Formula & Symmetry & Case & Theory & Remark & Highest Γ-point phonon frequency [cm^-1] \\
\hline
CdCuAgSiTe4 & I-4 & - & PET-OMat-S (machine-learned potential) & without LO-TO splitting & 332 \\
AgCo2 & I4/mmm & - & PET-OMat-S (machine-learned potential) & without LO-TO splitting & 241 \\
C4H12Br4CuN2 & C2/c & at 6 gigapascals & SevenNet-0+D3(BJ) (machine-learned potential) & doubtful: it relaxed to a cell whose proportions differ from the given one's by over 8%; without LO-TO splitting & 3081 \\
K2CaBr4 & I4/mmm & - & PET-OMat-S (machine-learned potential) & without LO-TO splitting & 213 \\
rock-salt yttrium monoselenide & Fm-3m & at 4.5 gigapascals & LDA & without LO-TO splitting & 240 \\
CdBa5 & C2/m & - & PET-OMat-S (machine-learned potential) & without LO-TO splitting & 82 \\
FeRh4ZnSn2 & P4/mmm & - & rVV10 & not the ground state; without LO-TO splitting & 216 \\
CoCr3 & Cmcm & - & PET-OMat-S (machine-learned potential) & without LO-TO splitting & 316 \\